Within r2SCAN, a FeNi5Ga2(100) slab (I4/mmm) (7.3 Å film) is found to have a vacuum work function of 4.65 eV.

The (010) surface of Ta5W (Cmmm) (13.9 Å film) was studied in HSE06, where its vacuum work function equals 4.94 eV.